PET-MAD-S 1.6 (machine-learned potential) predicts that Mg3Pd4Al2 (space group P-3m1, no. 164) has a GH of 41.91 GPa, a Hill-averaged Young's modulus of 111.3 GPa, an elastic stiffness coefficient c11 of 187.1 GPa, an elastic stiffness coefficient c12 of 89.82 GPa, an elastic stiffness coefficient c13 of 55.86 GPa and an elastic stiffness coefficient c33 of 191.4 GPa.
GGA-PBEsol gives PbSi4O9 (space group P-6c2, no. 188) (remark: without LO-TO splitting) a maximum zone-center phonon frequency (no LO-TO splitting) of 1136 cm^-1.
r²SCAN predicts that Ta5Mn4Ni (space group P4/mmm) has an a of 3.051 angstrom, a lattice constant c of 15.20 angstrom, a theoretical density of 13.88 g/cc, an average nearest-neighbor distance of 2.633 angstrom, a minimum first-shell distance around Ta of 2.621 angstrom and a largest Ta–ligand distance in the first coordination shell of 2.652 angstrom.
vdW-DF-C09 predicts that ZrCoNi6 (space group P4/mmm, no. 123) (remark: doubtful: it includes the strain energy of another functional's geometry) has a heat of formation of -0.2 eV/atom.
HSE06+D3 predicts that InGa3Se4 (space group R3m, no. 160) has an average volume per atom of 26 Å3/atom.
r²SCAN predicts that MgNbOsAl (space group F-43m, no. 216) has a heat of formation of -0.4 eV/atom.
r²SCAN gives Fe4NiGa2 (space group R-3m, no. 166) a theoretical energy band gap of 0.0 eV.
sX-LDA predicts that Mg2TaO3 (space group P-3m1, no. 164) has an average DOS within approximately ±0.2 eV of the Fermi level of 0.116 states/eV per atom.
PBEsol+D3(BJ) predicts that Li2CdGeS3Se (space group Cm) has an electron effective mass m* of 0.22 mₑ.
r²SCAN gives Tl2Ni3Se4 (space group Fmmm, no. 69) an average volume per atom of 23 Å3/atom.
MACE-MPA-0 (machine-learned potential) predicts that W3Ru2 (space group R-3m, no. 166) (remark: without LO-TO splitting) has a maximum zone-center phonon frequency (no LO-TO splitting) of 173 cm^-1.
LDA predicts that Cu2ZnCdGa2S6 (space group P1, no. 1) ((001)-plane biaxial strain: +1.2%) has a reciprocal of the direction-averaged inverse hole effective mass of 0.352 mₑ.
HSE06+D3(BJ) predicts that Au2CO3 (space group P2_1/m, no. 11) has a theoretical lowest direct bandgap of 2.402 eV.
GGA-PBEsol gives CuAg5Sn2 (space group Pm, no. 6) (-1.5% [001] uniaxial strain) an average volume per atom of 17 Å3/atom.
r²SCAN predicts that IrGa (space group P63/mmc) has a theoretical density of 13.69 g/cc, an average nearest-neighbor distance of 2.514 angstrom, an a of 3.534 angstrom, a lattice constant c of 5.876 angstrom and an average nearest-neighbor distance at the 6-coordinate Ga site of 2.514 angstrom.
GGA-PBEsol predicts that Lu2S3 (space group Pnma) (+1% uniaxial strain along [001]) has an average volume per atom of 20 Å3/atom.
GGA-PBEsol gives VMoB3 (space group C2/m, no. 12) an average DOS within approximately ±0.4 eV of the Fermi level of 0.389 states/eV per atom.
HISS+SOC gives MgTaIr2 (space group P4/mmm, no. 123) an average DOS within approximately ±0.2 eV of the Fermi level of 0.436 states/eV per atom and an avg. Fermi velocity vF of 5.767 10⁵ m/s.
PET-OMAD-S (machine-learned potential) predicts that Sn6Ge3Si5 (space group R3m) has a bulk modulus B0 of 56 GPa.
PET-OMAD-S (machine-learned potential) predicts that In3P2As (space group I-4m2, no. 119) has a ΔE relative to the P-4m2 ordered structure (44% unlike pairs) of -0.017 meV atom⁻¹.
HSE predicts that KO2I (space group C2/c, no. 15) has a theoretical lowest direct bandgap of 2.623 eV and an optical transition energy (median) of 8.640 eV.
AM05 predicts that Zr6InBi (space group Pm-3, no. 200) (remark: doubtful: it includes the strain energy of another functional's geometry) has a heat of formation of -0.3 eV/atom.
GFN1-xTB (tight binding) gives 2H-NbS2 (space group P63/mmc) (remark: doubtful: it relaxed to a cell whose proportions differ from the given one's by over 8%) an average volume per atom of 16 Å3/atom.
GGA-PBEsol predicts that Li2SiF6 (space group P321, no. 150) has a lowest optical phonon frequency at Γ (imaginary shown as negative) of 87.52 cm^-1, an average electronic part of the relative permittivity of 1.996, a directionally averaged long-wavelength refractive index of 1.413 and a ne − no of -0.008.